formula; space group; method; CBM effective mass [m_e]
Cs4BaCa3F12; Im-3m, cubic; r2SCAN meta-GGA; 0.47